Simulation summary

Crystal; Space group; Method; Mean atomic volume [Å³/atom]
ScBiAl2O6; R3; GGA-PBE; 11
lithium titanium molybdenum oxide Li2TiMoO6; R3; PET-MAD-S 1.6+D3(BJ) (machine-learned potential); 10
Al2Ga2PSb3; Amm2; GGA-PBEsol; 27
Pd-Pb compound PdPb4; Ccce; EAM (force field); 29